Calculated properties

hydroxylated m-HfO$_2$($\bar{1}$11) (2.3 terminal OH and 2.3 μ-OH per nm²), band of the scissor of CH2 bonded to C and Ga (2 modes per cell) at the reacting site after the step O-H* + GaEt3 → O-GaEt2* + C2H6, A$_{cell}$ = 1.3 nm² by r2SCAN+rVV10 (remark: such values missed their lab check in r2SCAN+rVV10; the product may have lower forms) => harmonic wavenumber of the band's lowest mode 1436 cm-1, harmonic wavenumber of the band's highest mode 1442 cm-1
zinc-blende boron monophosphide [F$\bar{4}$3m, cubic], Ta interstitial, charge state +1 by PBEsol (partly with r2SCAN force constants) + T-matrix (remark: not checked against measurements; from a small supercell, whose images affect the defect strongly) => lowest resonant phonon-scattering frequency (sharp or broad, from the scattering phase shifts) 3.3 THz
HfZrO4 [Pc], F on O's site next to Y on Zr's site, polar orthorhombic phase, Hf and Zr in alternate (001) planes, charge +1, spin 1/2, on the O site with 1 Hf and 2 Zr at a mean 2.11 Å, about C1 symmetry, nucleus: Zr with 7 O at 1.99 to 2.27 Å, 3.11 Å from the atom with the most spin by PBEsol on HSE06 geometries (remark: a lower, rearranged state exists; the isotropic part lacks core polarization) => axial ⁹¹Zr hyperfine coupling b (A∥ = a + 2b) -0.49 MHz
V_O with SH added, near the amorphous SiO$_2$/amorphous InGaZnO$_4$ interface, 0.8 angstroms inside the InGaZnO$_4$ (amorphous) from interface 1 by HSE06 hybrid DFT (remark: one site in one model; the glass itself may hold the carrier; the passivant doesn't stay bonded at the defect; includes a wider rearrangement of the stack; an unsure charge correction; this method missed its lab check) => transition level above valence band of amorphous InGaZnO4 (+5/+1) 1.90 eV
amorphous Ga2O3, O atom (neighbours Ga at 1.86 Å (which has 4 O), Ga at 1.86 Å (4 O), Ga at 1.93 Å (4 O)), defect-free, quenched sample 6 by r2SCAN meta-GGA (remark: not checked against measurements; a learned potential made the glass) => initial-state O 1s binding-energy shift (relative to its element's mean in the defect-free film) 0.57 eV
Mo2N [I41/amd], free-standing 1.12 nm thick (101) film, 18 atomic layers, both faces Mo-terminated and cut 0.94 Å above the next Mo/N layer by PBEsol on rescaled r2SCAN geometries (remark: not checked against measurements) => excess energy over the bulk crystal (0 K) 0.400 eV/atom, excess energy per nominal surface area (0 K) 3.05 J/m²
the reaction SiH3CH3* → CH3* + SiH3* on Si-terminated TaSi2(10-12) precovered with 3.9 N(CH3)2 per nm², 1.53 nm² cell by RPBE//rev-vdW-DF2 (remark: the layer rearranges into a higher form than its reference, and a lower one may exist; only an estimate, as no saddle converged; the clean surface's value is doubtful) => energy of the transition state less that on the clean surface, both relative to the gas 2.53 eV
amorphous indium gallium oxide with an atomic In:Ga ratio of 2:1, O atom (bonded to 2 In and 1 Ga; 2.63 Å from the defect) at an O vacancy holding one H (charge -1; as H on metal; the missing O was bonded to 4 In; nearest metals In at 2.0 Å, In at 2.2 Å, In at 2.4 Å, In at 2.6 Å and Ga at 3.4 Å) by r2SCAN meta-GGA (remark: not checked against measurements; a learned potential made the glass; it may ionize in a larger cell; metals trap two of the electrons, and in HSE06 such forms are almost never as stable as charge +1; includes a lasting rearrangement of the glass; without the cell's charged background, about 0.2 eV higher per unit of positive charge; with the core hole its sign may differ) => initial-state O 1s binding-energy shift (relative to its element's mean in the defect-free film) 0.38 eV, initial-state O 1s binding-energy shift (relative to the same atom without the defect) 0.02 eV